crystal	symmetry	case	theory	remark	result
HfMoO4(1 1 0) surface	#12	-	PBEsol	-	work function φ 4.7 eV
CaPdSn2	#63	-	r²SCAN	-	formation enthalpy -0.7 eV/atom
CHf6	#162	-	r²SCAN	-	formation enthalpy -0.3 eV/atom
FeTi2O2(PO4)2	P21/c	-	r2SCAN+U	the magnetic order is undecided	largest site-resolved magnetic moment 3.49 μB; spontaneous magnetization 0.27 T; FM stabilisation energy against the most favourable competing order 0.0 meV per magnetic atom
Ba4SbSn	#107	-	r2SCAN+rVV10	-	shear modulus 15 GPa; Young's modulus of elasticity 37 GPa
Ba2Ni5Si4	C2/m	-	r²SCAN	-	density 5.62 g/cm3; ΔE vs. competing phases 8 meV atom⁻¹; E_coh per atom 4.74 eV/atom; electronic density of states at the Fermi level N(EF) 0.48 per eV per atom
FeMgO4Si olivine	-	-	r2SCAN+U	-	formation enthalpy -2.7 eV/atom
BaTi6O13 (barium hexatitanate)	#2	gap: HSE06, wavelength: 589, thickness: 500	r2SCAN with independent particles and HSE06's gap	-	polarization anisotropy of the absorption onset 0.07 eV; absorption coefficient at 589 nm 0.00 per μm; theoretical maximum solar cell efficiency for a film 500 nm thick 0.0 %; electronic contribution to the relative permittivity at the independent-particle level 5.11; Abbe no. 21.8